Simulation summary

## CsInCl3 in Pm-3m
r²SCAN results
D(E) averaged from about 0.2 eV below to about 0.2 eV above E_F: 0.170 states/eV per atom

## MgB4 in Pnma
mBJ results
m_e*: 0.47 m_e

## SO2 in Aea2, [010] axis strained uniaxially by +1%
B1WC results
calculated band gap E_g: 4.42 eV

## Mg2AsN3 in Cmc21
HSE results
calculated band gap E_g: 4.15 eV

## Nb8Re in I4/mmm, pressurized to 8 GPa
r2SCAN+rVV10 results
volume per atom: 16.8 A^3/atom

## Ga2TaSbO8 in Cmmm, pressurized to 12 GPa
MACE-MPA-0 (machine-learned potential) results
volume per atom: 10.6 A^3/atom

## Co3Cu5 in Pmm2
EAM (force field) results
bulk modulus B_0: 137 GPa

## MgY2HfO6 in R-3
HSE results
m_e*: 0.60 m_e

## Ga7N3As3Sb in Imm2, +2% [100] uniaxial strain, lateral dimensions fixed
SOGGA11 results
elastic strain energy: 2.506 meV/atom
uniaxial stress (+ tensile, − compressive): 2.885 GPa

## CrRh3 in Pm-3m, +2% biaxial strain in the (001) plane
r²SCAN results
total magnetic moment per atom: 0.45 Bohr magnetons per atom

## h-WO3 in P6/mmm, sheared by +3.38% between the [1-100] and [0001] axes
HSE results
m_e*: 0.28 m_e
observed: unstrained WO3 (P21/c): electron mass 0.9 m_e (298 K, approximate value)

## Pb3Cl2Br4 in P-3m1
r2SCAN+rVV10 results
enthalpy of formation: -1.28 eV per atom

## CmSi2 in I4_1/amd
PBEsol+SOC results
calculated band gap E_g: 0.00 eV

## MgLa2CrO6 in R-3
GGA-PBEsol results
remark: doubtful: the cell is unstable against strain in DFT
c11: 204.2 GPa
c12: 201.3 GPa
c13: 104.4 GPa
c33: 292.9 GPa
c44: 14.96 GPa

## SnGeSe4 in P-42c
r²SCAN results
enthalpy of formation: -0.34 eV per atom

## Rb2SeI6 in Fm-3m
GGA-PBEsol results
m_e*: 0.19 m_e